Task: estimate the r2SCAN+rVV10 result for RbBaAs (space group P6₃/mmc).
Answer: crystallographic density D_x 4.85 g/cm^3, signed distance to the hull of all other phases (positive above) -55 meV per atom and crystal binding energy relative to isolated atoms 3.03 eV/atom

Q: What does DFT (r2SCAN) give for ScNiZnAl (space group F4̄3m)?
A: The electrical resistivity due to phonon scattering at 300 K in the direction of highest conductivity, calculated with r²SCAN is 24.61 μΩ·cm, the resistivity anisotropy ρ_max/ρ_min (r2SCAN) is 1, the ρ_ph(77 K) from Ziman's formula with r2SCAN is 4.23 μΩ·cm, the temperature coefficient of resistivity (TCR) due to electron-phonon scattering at 300 K, calculated with r2SCAN is 0.36 % per K, the r2SCAN Drude scattering time τ at 300 K is 11.5 fs and the ħω_p (r²SCAN) is 4.16 eV.